intermetallic Ni3Cu (010) surface in C2/m, 3.7-Å-thick slab by HSE06 (remark: doubtful: the run may have ended in a false, metastable or unconverged electronic or spin state) => density of electronic states g(E) within roughly 0.2 eV on either side of the Fermi level 0.223 states/eV per atom, spin polarisation of the electronic states near the Fermi level -11.03 %, highest spin moment of any atom 1.045 Bohr magnetons